H_O in a-InGaZnO4 (cooling rate 3 K/ps) (site mean) was studied in DD-PBE0 (remark: a learned potential made the glass; not checked against measurements), where its reaction energy of H2 gas with the vacancy to fill it, per H atom, charge 0 empty and +1 filled, Fermi level at the conduction band edge (CBM), negative if favorable equals 0.02 eV and its reaction energy of H2 gas with the vacancy to fill it, per H atom, charge +2 empty and +1 filled, Fermi level at the conduction band edge (CBM), negative if favorable equals -1.10 eV.
L21 LuCu2In (crystal structure from r2SCAN) was studied in DFT (PBEsol), where its vF (Fermi-surface average) equals 7.56 ×10⁵ m/s.
Tetrakis(dimethylamido)titanium adsorbed on a full inhibitor layer of bis(dimethylamino)dimethylsilane (bound by SiMe2(NMe2)2 + H* → SiC4H12N* + C2H7N; 2.1 per nm²), less one molecule per cell, on a-SiO2 (4.1 OH/nm²) (1.45 nm² supercell) was studied in transition-state theory on optB88-vdW//r²SCAN+rVV10 (remark: not checked against measurements; one patch of a glass that a learned potential made; the reference layer relaxed to a lower form; the slab has a lower form; with estimated vibrations), where its activation energy of non-dissociative desorption at 250 °C (Arrhenius) equals 0.91 eV, its log10 of the rate constant for non-dissociative desorption in s⁻¹ at 150 °C equals 7.9, its log10 of the rate constant for non-dissociative desorption in s⁻¹ at 250 °C equals 10.0 and its log10 of the rate constant for non-dissociative desorption in s⁻¹ at 350 °C equals 11.4.
N2H4/Pt(111), clean surface (non-dissociative adsorption, θ = 0.94 nm⁻²) was studied in RPBE, where its shortest bond from adsorbate N to surface Pt equals 2.14 Å.
Within DFT (r2SCAN), a Ga atom (bonded to 3 O and 1 H; to 4 O without the defect; 1.72 Å from the defect) at an O vacancy holding one H (charge +1; as H on metal; the missing O was bonded to 2 Ga and 1 Zn; nearest metals Ga at 2.0 Å, Ga at 2.0 Å, Zn at 2.9 Å, Ga at 3.2 Å and Ga at 3.3 Å) in amorphous phase of In-Ga-Zn-O with 1:3:2 cation stoichiometry (remark: not checked against measurements; a learned potential made the glass; without the cell's charged background, about 0.2 eV higher per unit of positive charge; with the core hole its sign may differ) is found to have a ΔEB(Ga 1s, initial state) with respect to the pristine-film Ga average of 0.61 eV and a Ga 1s binding energy shift without final-state effects, relative to the same atom in the absence of the defect of 0.80 eV.
Within LAK on r²SCAN geometries, an O atom (bonded to 4 In; to 3 In without the defect; 3.99 Å from the defect) at interstitial H (charge -1; as H on metal; nearest metals In at 1.8 Å, In at 2.1 Å, Ga at 2.9 Å, In at 3.0 Å and Ga at 3.4 Å) in amorphous phase of In-Ga-Zn-O with 2:3:1 cation stoichiometry (remark: such values missed their lab check; a learned potential made the glass; usually not the lowest form at this charge; the sign means little, as η is near 1) is found to have a ¹⁷O QCC (C_Q) of 2.61 MHz.
Within ωB97X-D3(BJ), the gas-phase addition MoO2Cl2 + H2 → Mo(OH)2Cl2 is found to have a d(H–H) of the cleaved bond in the product of 4.20 Å, a product-state H–H bond order from Mayer analysis (bond broken in the reaction) of 0.00, a newly formed H–O bond distance in the product of 0.97 Å, a H–O Mayer bond order in the product (new bond) of 0.94 and a Hirshfeld charge of the molybdenum atom in the product of 0.76 e.
The band of the Si-N stretch of NH bonded to Mo and Si (mixed with the Mo-N stretch of NH bonded to Mo and Si; motion of the slab's own bonds; one mode per cell) at the reacting site after the step N-H* + MoO2Cl2 → N-MoO2Cl* + HCl on silicon (100)-(2×1) surface with one NH2 group and one hydrogen atom per dimer and the groups lined up on one side of the row (cell area 1.2 nm²) was studied in DFT (PBEsol) (remark: not checked against measurements; the product may have lower forms), where its surface-normal component of the infrared intensity per cell equals 0.0 km/mol.
Within hybrid DFT (HSE06), polar orthorhombic (Pca21) HfO2 with Sc on 12.5% of the cation sites and compensating vacancies on 3.12% of the O sites (stress-free, Hf28Sc4O62 SQS supercell, one configuration) (remark: not checked against measurements) is found to have a computed band gap (counting any defect levels) of 5.45 eV.
Cu substituting for Co at the coincidence interface of Si-terminated CoSi2(111) with N-terminated WC-type TaN(0001) (preferred site, area per solute 0.86 nm², surface cell ratio 7:12, relative rotation 10.9°, residual TaN strain -2.2% / -2.2%) was studied in DFT (r2SCAN) (remark: an idealized interface, with no sites tried inside the TaN; a lower structure may exist; the clean interface may be only metastable), where its nearest N neighbor distance of the Cu solute equals 2.35 Å, its nearest Si neighbor distance of the Cu solute equals 2.37 Å, its net atomic charge of the Cu solute (Bader) equals -0.28 e and its Voronoi atomic volume of segregated Cu equals 11.9 Å³.
Within rev-vdW-DF2//r²SCAN+rVV10, the reaction Ru(PhEt)(Et-chd) → Ru(PhEt)* + Et-chd* (Ru(PhEt)(Et-chd) = (1-ethyl-1,4-cyclohexadiene)(ethylbenzene)ruthenium) at a full inhibitor layer of aniline (bound by aniline → C6H6N* + ½ H2; 1.9 per nm²), less one molecule per cell, on clean Ru(0001) (1.57 nm² supercell) (remark: not checked against measurements) is found to have a reaction energy to the adsorbed products, relative to the separated reactants of -2.40 eV.
The reaction H(g) + H* → H2(g) (abstraction by a radical) at a surface C atom on H-terminated 4H-SiC(000-1) (0.98 nm² surface cell) was studied in r²SCAN+rVV10, where its ZPE correction to the activation barrier, relative to the adsorbed state equals -0.06 eV, its ΔE_ZPE of the TS with respect to the separated reactants equals -0.05 eV, its ZPE correction to the adsorption energy of the unreacted adsorbed state equals 0.01 eV and its ZPE correction to the reaction energy, separated reactants → separated products equals -0.02 eV.
RuO4 adsorbed on TiN(111) with a full monolayer of O at the next N lattice sites and 1/3 ML H bonded to the O (non-dissociative adsorption, θ = 1.08 nm⁻²) was studied in vdW-DF2 (remark: not checked against measurements; partly dissociated, with a bond stretched by over 18%; an idealized termination; a bond of the surface opens), where its ΔE_ads (negative means binding) equals -4.83 eV.
the B + Br system (two neutral atoms in free space) (lowest electronic state found, classical scattering, repulsive part of the potential, vs. center-of-mass energy) was studied in scalar-relativistic ωB97M-V (remark: not checked against measurements), where its elastic momentum-transfer cross section Qm at 100 eV equals 2.36 Å², its elastic momentum-transfer cross section Qm at 300 eV equals 1.25 Å², its elastic momentum-transfer cross section Qm at 1000 eV equals 0.552 Å² and its elastic momentum-transfer cross section Qm at 3000 eV equals 0.221 Å².
the aqueous cleavage of the Si-N bond of Si(OSiH3)3-NHSiH3 (a cluster model of silicon oxynitride) by water (helped by H3PO4) (3 further explicit waters, etchant at 1 mol/L, associative path) was studied in ωB97M-V/SMD//B3LYP-D4 (remark: this method missed its lab check), where its G_rel of the product complex (25 °C, reference: infinitely separated reactants) equals -17.7 kJ mol⁻¹.
Within r²SCAN + T-matrix and Boltzmann transport, Cd_In in cubic InP (No. 216) (charge state -1, free-carrier scattering neglected, defect concentration 1 × 10²⁰ cm⁻³) (remark: this method missed its lab check on dopants that give free carriers; the defect's scattering is probably a little low) is found to have a relative decrease in lattice thermal conductivity κL at 300 K of 31 % and a defect-induced thermal resistivity at 300 K of 6.9 m K/kW.